First-principles data

According to r²SCAN+rVV10, KTe$_3$O$_6$F (R-3) has a bulk modulus of 42 GPa.
According to r²SCAN+rVV10, Zn$_2$SiTe$_4$ (I-42m) has a bulk modulus of 36 GPa.